Simulation summary

Ce-alloyed polar Pca2₁ HfO$_{2}$ with Ce on 18.8% of cation sites, stress-free boundary conditions, one quasirandom Hf$_{26}$Ce$_{6}$O$_{64}$ simulation cell, whole-cell polarization switching that swaps polar and spacer layers by r2SCAN meta-GGA (remark: the same calculation in r2SCAN+rVV10 missed its lab check; another path to the same state is lower; real films switch at far lower fields) => intrinsic coercive field from the path's steepest slope (forward) 11.0 MV/cm, intrinsic coercive field from the path's steepest slope (backward) 10.7 MV/cm
polar orthorhombic (Pca21) ZrO2 with Sc on 6.25% of the cation sites and compensating vacancies on 1.56% of the O sites, (001) film at -2% biaxial strain, one quasi-random Zr30Sc2O63 cell, uniform polarization reversal with the polar and spacer layers swapping roles by r2SCAN+rVV10 (remark: this method missed its lab check; real films switch at far lower fields) => intrinsic coercive field from the path's steepest slope (forward) 8.7 MV/cm, intrinsic coercive field from the path's steepest slope (backward) 7.2 MV/cm
Hf$_{0.5}$Zr$_{0.5}$O$_{2}$ (polar orthorhombic, No. 29) doped with Nb on 12.5% of cation sites and N on 6.25% of anion sites, fully relaxed, one Hf$_{14}$Zr$_{14}$Nb$_{4}$O$_{60}$N$_{4}$ SQS, uniform switching through the tetragonal P4_2/nmc structure by DFT-LDA (remark: the same calculation in r2SCAN+rVV10 missed its lab check; the tetragonal structure is distorted; real films switch at far lower fields) => intrinsic coercive field from the path's steepest slope (forward) 13.9 MV/cm, intrinsic coercive field from the path's steepest slope (backward) 16.0 MV/cm
Si-doped, O-deficient polar orthorhombic Pca2_1 ZrO$_{2}$ with Si on 6.25% of cation sites and uncompensated vacancies on 1.56% of O sites, stress-free boundary conditions, one quasirandom Zr$_{30}$Si$_{2}$O$_{63}$ simulation cell, whole-cell polarization switching that swaps polar and spacer layers by GGA-PBEsol (remark: the same calculation in r2SCAN+rVV10 missed its lab check; real films switch at far lower fields) => intrinsic coercive field from the path's steepest slope (forward) 15.3 MV/cm, intrinsic coercive field from the path's steepest slope (backward) 5.1 MV/cm
wurtzite AlN co-doped with Ca (8.33% of cation sites) and Si (8.33% of cation sites), Al$_{40}$Ca$_{4}$Si$_{4}$N$_{48}$ SQS (one configuration), (0001) film strained biaxially by -2%, homogeneous +P to -P or reverse switching through the layered hexagonal structure by r2SCAN+rVV10 (remark: this method missed its lab check; real films switch at far lower fields) => intrinsic coercive field from the path's steepest slope (forward) 50.2 MV/cm, intrinsic coercive field from the path's steepest slope (backward) 50.4 MV/cm
C-alloyed polar Pca2₁ HfO$_{2}$ with C on 3.12% of cation sites, stress-free boundary conditions, one quasirandom Hf$_{31}$CO$_{64}$ simulation cell, whole-cell polarization switching that swaps polar and spacer layers by r2SCAN+rVV10 (remark: this method missed its lab check; real films switch at far lower fields) => intrinsic coercive field from the path's steepest slope (forward) 16.2 MV/cm, intrinsic coercive field from the path's steepest slope (backward) 10.1 MV/cm
Y–Si co-doped polar o-phase HfO$_{2}$ (Pca2_1) with Y on 6.25% and Si on 3.12% of cation sites, compensated by vacancies on 1.56% of O sites, 0 GPa, one Hf$_{29}$Y$_{2}$SiO$_{63}$ quasirandom supercell, spatially uniform +P to −P switching, cross-plane oxygen motion through Pbcm by r2SCAN+rVV10 (remark: this method missed its lab check; real films switch at far lower fields) => intrinsic coercive field from the path's steepest slope (forward) 20.5 MV/cm, intrinsic coercive field from the path's steepest slope (backward) 22.2 MV/cm
Hf$_{0.5}$Zr$_{0.5}$O$_{2}$ (polar orthorhombic, No. 29) doped with Nb on 6.25% of cation sites and N on 3.12% of anion sites, fully relaxed, one Hf$_{15}$Zr$_{15}$Nb$_{2}$O$_{62}$N$_{2}$ SQS, uniform switching through the tetragonal P4_2/nmc structure by GGA-PBEsol (remark: the same calculation in r2SCAN+rVV10 missed its lab check; real films switch at far lower fields) => intrinsic coercive field from the path's steepest slope (forward) 11.5 MV/cm, intrinsic coercive field from the path's steepest slope (backward) 13.6 MV/cm
wurtzite ZnO doped with 8.33% Ca on the cation sites, unstressed, one Zn$_{44}$Ca$_{4}$O$_{48}$ SQS, uniform polarity inversion across the flat-layer hexagonal state by r2SCAN+rVV10 (remark: this method missed its lab check; real films switch at far lower fields) => intrinsic coercive field from the path's steepest slope (forward) 15.2 MV/cm, intrinsic coercive field from the path's steepest slope (backward) 15.3 MV/cm
Hf$_{0.5}$Zr$_{0.5}$O$_{2}$ (polar orthorhombic, No. 29) doped with Y and Ta on 6.25% and 6.25% of the cation sites respectively, 0 GPa, one Hf$_{14}$Zr$_{14}$Y$_{2}$Ta$_{2}$O$_{64}$ quasirandom supercell, spatially uniform +P to −P switching, cross-plane oxygen motion through Pbcm by DFT-LDA (remark: the same calculation in r2SCAN+rVV10 missed its lab check; real films switch at far lower fields) => intrinsic coercive field from the path's steepest slope (forward) 17.0 MV/cm, intrinsic coercive field from the path's steepest slope (backward) 17.1 MV/cm
Si-alloyed polar Pca2₁ HfO$_{2}$ with Si on 6.25% of cation sites, uniform switching with polar-spacer interchange, (111) film, ε$_{biax}$ = -1%, one quasirandom Hf$_{30}$Si$_{2}$O$_{64}$ cell by GGA-PBEsol (remark: the same calculation in r2SCAN+rVV10 missed its lab check; another path to the same state is lower; real films switch at far lower fields) => intrinsic coercive field from the path's steepest slope (forward) 8.9 MV/cm, intrinsic coercive field from the path's steepest slope (backward) 8.9 MV/cm
wurtzite Al$_{0.67}$Sc$_{0.33}$N alloyed with Be at 2.08% of the metal sites and O at 2.08% of the non-metal sites, unstressed, one Al$_{31}$Sc$_{16}$BeN$_{47}$O SQS, uniform polarity inversion across the flat-layer hexagonal state by DFT-LDA (remark: the same calculation in r2SCAN+rVV10 missed its lab check; real films switch at far lower fields) => intrinsic coercive field from the path's steepest slope (forward) 7.9 MV/cm, intrinsic coercive field from the path's steepest slope (backward) 8.8 MV/cm